Calculations on a (112̄0) slab of ordered In₀.₂Ga₀.₈P in R3m (3.9 Å thick) with LDA (remark: doubtful: it includes the strain energy of another functional's geometry) yield a surface energy of 0.77 J/m². With r²SCAN+D4, we obtain for a (0 1 0) slab of GaCaLiN₂ in P2₁/c (13.8 Å thick) a surface energy of 1.60 J/m². Calculations on the (100) surface of ScSbTe in Pnma (15.0 Å film) with GGA-PBEsol yield a surface energy of 0.94 J/m². Calculations on a (1 0 0) slab of Cu₂CaAs₂ in P4/nmm (6.2 Å thick) with SevenNet-0 (machine-learned potential) yield a surface energy of 0.55 J/m². Calculations on the (100) surface of ThIrSi3 in I4mm (6.4 Å film) with GGA-PBEsol yield a surface energy of 1.56 J/m². With r²SCAN, we obtain for the (001) surface of Nb11W in Immm (9.8 Å film) a surface energy of 2.46 J/m². Calculations on a (112̄0) slab of PdSrP in P6₃/mmc (6.1 Å thick) with GGA-PBEsol yield a surface energy of 1.19 J/m². With MACE-MPA-0 (machine-learned potential), we obtain for a (0 0 1) slab of CaCO₃-IIIb (12.4 Å thick) a surface energy of 0.48 J/m². When CaCO3 (R-3c) is measured, the surface energy is 0.23 J/m² (single crystal, 298 K). With HISS+SOC, we obtain for a (1 1 0) slab of TaN in I4₁md (13.3 Å thick) (remark: doubtful: it includes the strain energy of another functional's geometry) a surface energy of 3.50 J/m². With rev-vdW-DF2, we obtain for a (1 0 0) slab of AlPt₂ScCa in I4̄m2 (6.2 Å thick) (remark: doubtful: it includes the strain energy of another functional's geometry) a surface energy of 1.33 J/m². Calculations on a (101̄0) slab of Cd₃SSeTe in P6₃mc (7.5 Å thick) with PET-OMAD-S (machine-learned potential) yield a surface energy of 0.24 J/m². Calculations on a (1 0 0) slab of ordered Sn₀.₅Ge₀.₅O₂ in I4₁md (9.8 Å thick) with HSE06 yield a surface energy of 1.06 J/m². Calculations on a (1 0 1) slab of CuNiZr₄ in P4/mcc (6.0 Å thick) with r²SCAN yield a surface energy of 1.80 J/m². Calculations on a (1 0 0) slab of Cu₂GeS₃ in Imm2 (9.4 Å thick) with N12 (remark: doubtful: it includes the strain energy of another functional's geometry) yield a surface energy of 0.26 J/m². Calculations on the (110) surface of InGaBi2 in C2/m (8.5 Å film) with HSE06 (remark: doubtful: it includes the strain energy of another functional's geometry) yield a surface energy of 0.38 J/m². With GGA-PBEsol, we obtain for a (112̄0) slab of Ni₃Pt₂Co₂ in R3m (6.5 Å thick) a surface energy of 2.39 J/m².